Computed values

When Mn5Ni (P-62m) is calculated with MS-B86bl, the density of states N(E) averaged over approximately EF ± 0.2 eV is 1.254 states/eV per atom.
We ran HSEsol+SOC on Nb₃Mo₃PbGe (R3) and found that its density of states N(E) averaged over approximately EF ± 0.2 eV is 0.337 states/eV per atom.
When UCo₂ (Fd-3m) is calculated with DFT (r2SCAN), the density of states N(E) averaged over approximately EF ± 0.2 eV is 0.965 states/eV per atom, the spin polarization around the Fermi energy is 12.28 % and the maximum atom-resolved spin moment is 1.611 Bohr magnetons.
We ran DFT (PBEsol) on δ-Pd₂Al₃ (-2% axial strain in the [1-100] direction) and found that its density of states N(E) averaged over approximately EF ± 0.2 eV is 0.232 states/eV per atom, its strain energy Es is 3.658 meV per atom and its uniaxial normal stress (compression negative) is -3.706 GPa.
We ran DFT-LDA on an atomically thin sheet of NiO and found that its density of states N(E) averaged over approximately EF ± 0.2 eV is 0.749 states/eV per atom, its spin polarization around the Fermi energy is -31.81 % and its maximum atom-resolved spin moment is 0.763 Bohr magnetons.
We ran AM05 on Ni₂Cu (P-3m1) and found that its density of states N(E) averaged over approximately EF ± 0.2 eV is 1.375 states/eV per atom, its mean Fermi speed is 2.431 10⁵ m/s, its spin polarization around the Fermi energy is -66.57 % and its maximum atom-resolved spin moment is 0.431 Bohr magnetons.
When MgNi₄Ga₃ (R-3m) (at 8 GPa) is calculated with DFT (r2SCAN), the density of states N(E) averaged over approximately EF ± 0.2 eV is 0.412 states/eV per atom.
When Ru8Co (I4/mmm) is calculated with GAM, the density of states N(E) averaged over approximately EF ± 0.2 eV is 1.357 states/eV per atom, the spin polarization around the Fermi energy is -7.41 % and the maximum atom-resolved spin moment is 2.014 Bohr magnetons.
We ran DFT (r2SCAN) on Sn₃Ge (I-42d) and found that its density of states N(E) averaged over approximately EF ± 0.2 eV is 0.480 states/eV per atom.
When Zr3MoCN3 (P4/mmm) is calculated with DFT-LDA, the density of states N(E) averaged over approximately EF ± 0.2 eV is 0.497 states/eV per atom.
We ran r2SCAN+rVV10 on TiPtAg₂ (P2₁/m) and found that its density of states N(E) averaged over approximately EF ± 0.2 eV is 0.490 states/eV per atom.
When Ag₂Li₂MoO₄ (C2/m) is calculated with N12, the density of states N(E) averaged over approximately EF ± 0.2 eV is 0.123 states/eV per atom.
We ran DFT (PBEsol) on Ta₂W₃Co₄ (P-3m1) and found that its density of states N(E) averaged over approximately EF ± 0.2 eV is 1.156 states/eV per atom, its spin polarization around the Fermi energy is -18.62 % and its maximum atom-resolved spin moment is 1.445 Bohr magnetons.
We ran DFT (r2SCAN) on Ni2N (P42/mnm) and found that its density of states N(E) averaged over approximately EF ± 0.2 eV is 1.022 states/eV per atom.
We ran DFT (PBEsol) on YIr2In (P63/mmc) (+4.5% uniaxial strain along [1-100], other dimensions held) (remark: doubtful: the average over energy may be far from the value at the Fermi level itself, and can even change the other way) and found that its density of states N(E) averaged over approximately EF ± 0.2 eV is 1.110 states/eV per atom.
When Mg₃RuPd₂Pb₃ (P-62m) (at the lattice parameters of Mg₃RuPd₂Sn₃) is calculated with HSE12s, the density of states N(E) averaged over approximately EF ± 0.2 eV is 0.358 states/eV per atom.
We ran v2-sregTM on Pt2NiAl3 (P-4m2) (at 4 GPa) and found that its density of states N(E) averaged over approximately EF ± 0.2 eV is 0.487 states/eV per atom.
When Zr3ReAl3Si2 (P-62m) is calculated with DFT (PBEsol), the density of states N(E) averaged over approximately EF ± 0.2 eV is 0.554 states/eV per atom.
We ran MGGAC on WNi₄Pd₂Zn (P-4m2) and found that its density of states N(E) averaged over approximately EF ± 0.2 eV is 0.316 states/eV per atom.
We ran optB86b-vdW on Mg2NiGaO6 (R3) (remark: doubtful: the average over energy may be far from the value at the Fermi level itself, and can even change the other way) and found that its density of states N(E) averaged over approximately EF ± 0.2 eV is 0.569 states/eV per atom and its spin polarization around the Fermi energy is -74.46 %.
We ran DFT (PBEsol) on Co₄PtNi₄ (I4/mmm) (+2.4% axial strain in the [100] direction) and found that its density of states N(E) averaged over approximately EF ± 0.2 eV is 0.981 states/eV per atom, its spin polarization around the Fermi energy is -61.62 %, its maximum atom-resolved spin moment is 1.689 Bohr magnetons, its strain energy Es is 5.410 meV per atom and its uniaxial normal stress (compression negative) is 6.348 GPa.
When CoNi₂Ga (P4/mmm) (under biaxial strain of -3% in the (001) plane) is calculated with DFT (PBEsol), the density of states N(E) averaged over approximately EF ± 0.2 eV is 1.069 states/eV per atom, the mean Fermi speed is 2.203 10⁵ m/s, the spin polarization around the Fermi energy is -48.72 %, the maximum atom-resolved spin moment is 1.059 Bohr magnetons, the strain energy Es is 16.04 meV per atom and the average in-plane normal stress (+ tensile, − compressive) is -8.384 GPa.
We ran rSCAN on monoclinic NbTe₂ and found that its density of states N(E) averaged over approximately EF ± 0.2 eV is 0.414 states/eV per atom.
When TaCoNiAl₅ (Pmm2) (at the lattice parameters of TaNbNiAl₅) is calculated with DFT (r2SCAN), the density of states N(E) averaged over approximately EF ± 0.2 eV is 0.466 states/eV per atom, the arithmetic mean of the Voigt and Reuss shear moduli is 61.97 GPa, the VRH Young's modulus is 153.3 GPa, the ν_VRH is 0.237, the polycrystalline P-wave velocity is 5.512 km/s and the speed of sound (shear waves, polycrystal) is 3.236 km/s.
We ran DFT (PBEsol) on Sn2HgSeTe2 (I4/mmm) and found that its density of states N(E) averaged over approximately EF ± 0.2 eV is 0.301 states/eV per atom.
When CaAg₆Sb₂ (P4/mmm) is calculated with r2SCAN-L, the density of states N(E) averaged over approximately EF ± 0.2 eV is 0.328 states/eV per atom.
We ran GW (G0W0@PBEsol) on TiCo (Pm-3m) (-3.6% axial strain in the [111] direction) and found that its density of states N(E) averaged over approximately EF ± 0.2 eV is 0.728 states/eV per atom and its spin polarization around the Fermi energy is 55.90 %.
We ran HLE17 on HfNb₂P (Cmcm) (+4.5% biaxial (001) strain at constant perpendicular cell length) and found that its density of states N(E) averaged over approximately EF ± 0.2 eV is 0.483 states/eV per atom.
When MnCo2Ni (P4/mmm) is calculated with MS1, the density of states N(E) averaged over approximately EF ± 0.2 eV is 0.534 states/eV per atom, the mean Fermi speed is 4.500 10⁵ m/s, the spin polarization around the Fermi energy is -37.95 % and the maximum atom-resolved spin moment is 3.607 Bohr magnetons.
We ran SCAN on VPdAu (Pmmm) ([001] axis strained by +2%, remaining dimensions unchanged) and found that its density of states N(E) averaged over approximately EF ± 0.2 eV is 0.706 states/eV per atom.
When In₂AlAsSb₂ (F222) ([001] axis strained by +3%, remaining dimensions unchanged) is calculated with DFT (r2SCAN), the density of states N(E) averaged over approximately EF ± 0.2 eV is 0.395 states/eV per atom, the strain energy Es is 6.487 meV per atom and the uniaxial normal stress (compression negative) is 2.653 GPa.
We ran DFT (r2SCAN) on Sc₂Ni₆B (Fm-3m) ([110] axis strained by +2.4%, remaining dimensions unchanged) and found that its density of states N(E) averaged over approximately EF ± 0.2 eV is 0.650 states/eV per atom, its strain energy Es is 3.325 meV per atom and its uniaxial normal stress (compression negative) is 4.177 GPa.